r²SCAN run on ErMo2Al4 (I4/mmm), (101) surface finished: surface energy per unit area = 1.9 J/m²